Simulation summary

crystal, symmetry, method, result, measured
Bi1 Np1 O4, #123, r2SCAN shifted to the HSE06 gap, "zero-frequency electronic refractive index 3.14; electronic contribution to the dielectric constant 9.86; real part of the complex refractive index at 589 nm 2.44; birefringence in the long-wavelength limit 0.034; optical anisotropy Δn (589 nm) 0.233; E_onset (direct absorption, α = 1/μm) 1.15 eV", -
Bi1 In1 Sr2 Te5, #36, r2SCAN+rVV10 shifted to the HSE06 gap, "zero-frequency electronic refractive index 3.22; electronic contribution to the dielectric constant 10.4; real part of the complex refractive index at 589 nm 4.19; birefringence in the long-wavelength limit 0.265; optical anisotropy Δn (589 nm) 1.018; E_onset (direct absorption, α = 1/μm) 1.69 eV", -
Cl4 P1 Rb1, #12, r2SCAN+rVV10 shifted to the HSE06 gap, zero-frequency electronic refractive index 1.72; electronic contribution to the dielectric constant 2.95; real part of the complex refractive index at 589 nm 1.76; birefringence in the long-wavelength limit 0.101; optical anisotropy Δn (589 nm) 0.118; constringence 26, -
BaCoTeO5, C2/c, r2SCAN+U shifted to the HSE06 gap, zero-frequency electronic refractive index 1.92; electronic contribution to the dielectric constant 3.68; real part of the complex refractive index at 589 nm 1.97; birefringence in the long-wavelength limit 0.063; optical anisotropy Δn (589 nm) 0.071; constringence 24, -
RbLiAgBr3, P21/m, r2SCAN+rVV10 shifted to the HSE06 gap, zero-frequency electronic refractive index 1.80; electronic contribution to the dielectric constant 3.24; real part of the complex refractive index at 589 nm 1.84; birefringence in the long-wavelength limit 0.029; optical anisotropy Δn (589 nm) 0.032; constringence 30, -
In2 O5 Pb1, #63, r2SCAN shifted to the HSE06 gap, "zero-frequency electronic refractive index 2.09; electronic contribution to the dielectric constant 4.37; real part of the complex refractive index at 589 nm 2.26; birefringence in the long-wavelength limit 0.160; optical anisotropy Δn (589 nm) 0.190; E_onset (direct absorption, α = 1/μm) 2.32 eV", -
tetragonal phosphorus pentachloride, -, r2SCAN+rVV10 shifted to the HSE06 gap, zero-frequency electronic refractive index 1.81; electronic contribution to the dielectric constant 3.28; real part of the complex refractive index at 589 nm 1.85; birefringence in the long-wavelength limit 0.018; optical anisotropy Δn (589 nm) 0.022; constringence 29, "refractive index = 1.674 (tetragonal, single crystal, at 589 nm, in the basal plane)"
KGa(CO3)2, R-3, r2SCAN shifted to the HSE06 gap, zero-frequency electronic refractive index 1.62; electronic contribution to the dielectric constant 2.63; real part of the complex refractive index at 589 nm 1.64; birefringence in the long-wavelength limit 0.170; optical anisotropy Δn (589 nm) 0.179; constringence 61, -
B6 Ba2 Co1 O12, #148, r2SCAN+U shifted to the HSE06 gap, zero-frequency electronic refractive index 1.70; electronic contribution to the dielectric constant 2.89; real part of the complex refractive index at 589 nm 1.72; birefringence in the long-wavelength limit 0.085; optical anisotropy Δn (589 nm) 0.089; constringence 65, -
LuSe2Br2, P-1, r2SCAN+rVV10 shifted to the HSE06 gap, "zero-frequency electronic refractive index 2.27; electronic contribution to the dielectric constant 5.14; real part of the complex refractive index at 589 nm 2.78; birefringence in the long-wavelength limit 0.340; optical anisotropy Δn (589 nm) 0.882; E_onset (direct absorption, α = 1/μm) 2.11 eV", -
Cl4 Cs3 In1, #63, r2SCAN+rVV10 shifted to the HSE06 gap, zero-frequency electronic refractive index 1.83; electronic contribution to the dielectric constant 3.34; real part of the complex refractive index at 589 nm 1.88; birefringence in the long-wavelength limit 0.034; optical anisotropy Δn (589 nm) 0.039; constringence 21, -
Ag1 Cl5 Cs1 Pu1, #15, r2SCAN+rVV10 shifted to the HSE06 gap, zero-frequency electronic refractive index 1.68; electronic contribution to the dielectric constant 2.84; real part of the complex refractive index at 589 nm 1.71; birefringence in the long-wavelength limit 0.030; optical anisotropy Δn (589 nm) 0.031; constringence 40, -
Tl2TbErSe4, P2/m, r2SCAN+rVV10 shifted to the HSE06 gap, "zero-frequency electronic refractive index 2.73; electronic contribution to the dielectric constant 7.46; real part of the complex refractive index at 589 nm 2.98; birefringence in the long-wavelength limit 0.098; optical anisotropy Δn (589 nm) 0.126; E_onset (direct absorption, α = 1/μm) 2.91 eV", -
Al1 F8 Hg2 Na1, #12, r2SCAN shifted to the HSE06 gap, zero-frequency electronic refractive index 1.54; electronic contribution to the dielectric constant 2.37; real part of the complex refractive index at 589 nm 1.56; birefringence in the long-wavelength limit 0.048; optical anisotropy Δn (589 nm) 0.051; constringence 46, -
Sr6FeN5, P63/mcm, r2SCAN shifted to the HSE06 gap, "zero-frequency electronic refractive index 2.50; electronic contribution to the dielectric constant 6.26; real part of the complex refractive index at 589 nm 2.44; birefringence in the long-wavelength limit 0.301; optical anisotropy Δn (589 nm) 0.101; E_onset (direct absorption, α = 1/μm) 1.22 eV", -
O5 Pb3 Te1, #36, r2SCAN+rVV10 shifted to the HSE06 gap, zero-frequency electronic refractive index 2.26; electronic contribution to the dielectric constant 5.12; real part of the complex refractive index at 589 nm 2.37; birefringence in the long-wavelength limit 0.053; optical anisotropy Δn (589 nm) 0.061; constringence 15, -